{"compound": "V", "space_group": "Im-3m", "system": "(111) surface, 7.7 Å film", "method": "r2SCAN-L", "work function [eV]": 3.74, "observed": "V (Im-3m): work function 4.3 eV (bulk)"}
{"compound": "Ag3W5", "space_group": "No. 71", "system": "(100)-oriented surface, 5.0 Å film", "method": "rev-vdW-DF2", "remark": "doubtful: the cell's symmetry or starting geometry may have kept it from a lower structure", "work function [eV]": 4.33}
{"compound": "TiCo", "system": "(001) film, about 8 Å thick, with Al for the outermost Co", "method": "r2SCAN", "work function [eV]": 4.68}
{"compound": "Ga2Ag3", "system": "thin film exposing the (0001) face, about 11 Å thick", "method": "r2SCAN", "work function [eV]": 4.00}
{"compound": "C14 Laves phase EuMg2", "system": "(10-10)-oriented surface, 5.4 Å film", "method": "r2SCAN", "work function [eV]": 2.89}
{"compound": "AlAg3", "system": "thin film exposing the (11-20) face, about 9 Å thick, with Zn for the outermost Ag", "method": "PBEsol", "work function [eV]": 4.21}
{"compound": "RhNb5Ta4", "space_group": "No. 123", "system": "(101)-oriented surface, 9.6 Å film", "method": "r2SCAN+rVV10", "work function [eV]": 3.73}
{"compound": "Ir2Ti2Mg", "system": "thin film exposing the (101) face, about 11 Å thick (on the ordered crystal's own axes)", "method": "HSE03", "work function [eV]": 3.76}